Computed values

According to ωB97M-V//ωB97X-D3(BJ), the gas-phase addition reaction of CrO2Cl2 with SiH2Cl2 giving CrO(SiH2ClO)Cl3 (remark: not checked against measurements; part of the path wasn't followed, so the barrier may be higher) has a ΔH‡(298 K) relative to separated reactants on the singlet surface of 127.1 kJ/mol.
At the ωB97M-V//ωB97X-D3(BJ) level, the gas-phase protolysis RhCl3 + (CH3)3CNH2 → Rh((CH3)3CNH)Cl2 + HCl (remark: this method missed its lab check on activation energies; the saddle lies below the separated products; a ground state's spin is unsure) shows a ΔH‡(298 K) relative to separated reactants on the singlet surface of -32.7 kJ/mol.
At the ωB97M-V//ωB97X-D3(BJ) level, the gas-phase reaction ZrCl2F2 + HF → ZrClF3 + HCl (remark: this method missed its lab check on activation energies) shows a ΔH‡(298 K) relative to separated reactants on the singlet surface of -9.8 kJ/mol.
According to PW6B95-D3(BJ)//ωB97X-D3(BJ), the gas-phase abstraction Cu(P(CH3)3)Cp + OH → Cu(P(CH2)(CH3)2)Cp + H2O (remark: the same calculation in ωB97M-V missed its lab check on activation energies) has an enthalpic barrier at 298 K from infinitely separated reactants along the doublet reaction path of -63.5 kJ/mol.
At the PBE0-D3(BJ)//ωB97X-D3(BJ) level, the gas-phase Cp protonolysis CpRh(CH2=CHCH=CH2) + CH3CH2OH → Rh(CH2CHCHCH2)(CH3CH2O) + CpH (remark: the same calculation in ωB97M-V missed its lab check on activation energies; the saddle lies below the separated products) shows a ΔH‡(298 K) relative to separated reactants on the singlet surface of 124.3 kJ/mol.
At the ωB97M-V//ωB97X-D3(BJ) level, the gas-phase ligand exchange MoBr4 + SiH3N(CH3)2 → Mo(N(CH3)2)Br3 + SiH3Br (remark: not checked against measurements; a lower saddle may exist) shows a ΔH‡(298 K) relative to separated reactants on the triplet surface of -3.5 kJ/mol.
According to PBE0-D3(BJ)//ωB97X-D3(BJ), the gas-phase formation of MoH4Cl and SiH3Cl from MoH3Cl2 and SiH4 via ligand exchange (remark: not checked against measurements; the saddle lies below the separated products; a lower saddle may exist) has an enthalpic barrier at 298 K from infinitely separated reactants along the doublet reaction path of 50.7 kJ/mol.
At the r²SCAN-D4//ωB97X-D3(BJ) level, the gas-phase protolysis NbCl4F + HF → NbCl3F2 + HCl (remark: the same calculation in ωB97M-V missed its lab check on activation energies) shows a ΔH‡(298 K) relative to separated reactants on the singlet surface of -14.7 kJ/mol.
According to PBE0-D3(BJ)//ωB97X-D3(BJ) (ωB97X-V for some structures), the gas-phase formation of CoH(CO)3 and Al(CH2CHCH2)(CH3)2 from Co(CH2CHCH2)(CO)3 and AlH(CH3)2 via ligand exchange (remark: not checked against measurements; the saddle lies below the separated products) has a ΔH‡(298 K) relative to separated reactants on the singlet surface of 44.1 kJ/mol.
At the PBE0-D3(BJ)//ωB97X-D3(BJ) level, the gas-phase protolysis NbCp(CO)4 + N2H4 → Nb(NH2NH)(CO)4 + CpH (remark: the same calculation in ωB97M-V missed its lab check on activation energies; the saddle lies below the separated products) shows a ΔH‡(298 K) relative to separated reactants on the singlet surface of 114.7 kJ/mol.
According to ωB97M-V//ωB97X-D3(BJ), the gas-phase reaction TaF3I2 + HI → TaF2I3 + HF (remark: this method missed its lab check on activation energies; the saddle lies below the separated products) has a ΔH‡(298 K) relative to separated reactants on the singlet surface of 43.4 kJ/mol.
According to PW6B95-D3(BJ)//ωB97X-D3(BJ), the gas-phase oxidative addition Rh(MeCp) + CH3OH → RhH(CH3O)(MeCp) (remark: the same calculation in ωB97M-V missed its lab check on activation energies) has a ΔH‡(298 K) relative to separated reactants on the triplet surface of 38.2 kJ/mol.